Task: estimate the HSE06 hybrid DFT result for the V_O + 2H defect close to the orthorhombic HfO2(100)/amorphous SiO2 interface (in o-HfO2, 0.3 Å away from interface 1) (remark: one site in one model; includes a wider rearrangement of the stack; not checked against measurements).
Answer: binding energy (positive if bound) relative to 2 separate atoms of interstitial H 6.4 Å into the amorphous SiO2 (Fermi level at mid-gap of orthorhombic HfO2) 1.58 eV